DFT results

optB88-vdW run on Zr4Pt3NiGe4 (space group R3m) finished: electron band mass = 1.29 mₑ
HSE06@PBE run on zinc-blende AlAs (space group F-43m), +4.5% shear strain between [110] and [001] finished: calculated bandgap = 1.84 eV; vs measured: unstrained AlAs (F-43m): band gap = 2.16 eV (approximate)